First-principles data

We ran HSE06 hybrid DFT on Mn$_\text{Ga}$ in indium gallium zinc oxide [P2/m, monoclinic] (Ga and Zn ordered in rows, charge 0, spin 2, about Cs symmetry, nucleus: In with 6 O at 2.14 to 2.25 Å, 3.63 Å from the atom with the most spin, mean of 2 alike) (remark: the isotropic part lacks core polarization) and found that its principal ¹¹⁵In hyperfine coupling constant of smallest magnitude is 8.74 MHz, its principal ¹¹⁵In hyperfine coupling constant of intermediate magnitude is 8.77 MHz and its largest-magnitude principal value of the ¹¹⁵In hyperfine tensor is 11.0 MHz.
When a nearest-neighbor F$_\text{i}$–F$_\text{i}$ pair in cubic indium sesquioxide (charge -1, spin 1/2, about C1 symmetry, nucleus: In with 6 O at 2.11 to 2.24 Å, 4.64 Å from the atom with the most spin) is calculated with HSE06 hybrid DFT (remark: the isotropic part lacks core polarization), the principal ¹¹⁵In hyperfine coupling constant of smallest magnitude is -13.6 MHz, the principal ¹¹⁵In hyperfine coupling constant of intermediate magnitude is -16.8 MHz and the largest-magnitude principal value of the ¹¹⁵In hyperfine tensor is -17.0 MHz.